With r2SCAN+SOC, we obtain for C$_2$H$_3$ClOS (Pnma) a r2SCAN gap with the coupling of 4.19 eV.

With r2SCAN shifted to the HSE06 gap, we obtain for RbTlIrF$_6$ (P$\bar{3}$1c) a refractive index at long wavelengths of 1.69, an electronic permittivity of 2.86, a refractive index at 589 nm of 1.85, a birefringence at long wavelengths of 0.034, a birefringence at 589 nm of 0.204 and an onset of direct absorption at 1 per μm of 2.14 eV.

With r2SCAN, we obtain for 4H-SiC (P63mc) a bulk over shear modulus of 1.13, a longitudinal sound speed of 12.4 km/s, a transverse sound speed of 7.92 km/s, a mean sound speed of 8.71 km/s, a Debye temperature of 1191 K and a minimum lattice thermal conductivity of 3.3 W/(m K). As measured, it has a longitudinal speed of sound of 13.5 km/s (4H) and a Debye temperature of 1300 K (4H, 300 K). As measured, SiC (phase not stated) has a transverse speed of sound of 7220 m/s (ceramic, sintered, high density plate, ultrasound).

Calculations on Y$_4$Ni$_3$Ga (Pmm2) with r2SCAN yield a volume of 20.9 Å³ per atom.